DFT results

Q: What does HSE06+D3 give for GeTe (Cmc21) (remark: with a line 68% as strong at 162 cm⁻¹)?
A: The frequency of the strongest Raman line in HSE06 is 137 cm⁻¹.

Q: What does HSE06+D3 give for Mg2TiN2F2 (R-3m) (remark: with a line 75% as strong at 754 cm⁻¹)?
A: The frequency of the strongest Raman line in HSE06 is 514 cm⁻¹.

Task: estimate the HSE06+D3 result for hafnium dichloride (HfCl2) (P63/mmc).
Answer: frequency of the strongest Raman line in HSE06 238 cm⁻¹, scattering efficiency of the strongest Raman line above 50 cm⁻¹ in HSE06 1277.7 10⁻⁹ per cm and steradian, scattering efficiency of all the Raman lines above 50 cm⁻¹, longitudinal ones aside, in HSE06 2016.0 10⁻⁹ per cm and steradian, share of the strongest Raman line in the spectrum's area, in HSE06 63 % and highest vibration at Γ, without the longitudinal shift, in HSE06 341 cm⁻¹

Q: What does HSE06 hybrid DFT give for potassium trifluorostannate(II) (KSnF3) (Pnma) (remark: with a line 83% as strong at 398 cm⁻¹)?
A: The frequency of the strongest Raman line in HSE06 is 432 cm⁻¹.

Task: estimate the HSE06 hybrid DFT result for LiBaIrF6 (P-31c).
Answer: frequency of the strongest Raman line in HSE06 564 cm⁻¹, scattering efficiency of the strongest Raman line above 50 cm⁻¹ in HSE06 30.8 10⁻⁹ per cm and steradian, scattering efficiency of all the Raman lines above 50 cm⁻¹, longitudinal ones aside, in HSE06 86.1 10⁻⁹ per cm and steradian, share of the strongest Raman line in the spectrum's area, in HSE06 36 % and highest vibration at Γ, without the longitudinal shift, in HSE06 570 cm⁻¹